{"formula": "Zr2TiC2", "sg": "C2/m", "case": "(010) surface, 4.7 Å film", "xc": "HSE", "calculated band-gap energy [eV]": 0.00}
{"formula": "NiAgCu2Al6", "sg": "P3m1", "xc": "r²SCAN", "lattice parameter a [Å]": 4.153, "cell parameter along the c axis [Å]": 10.02}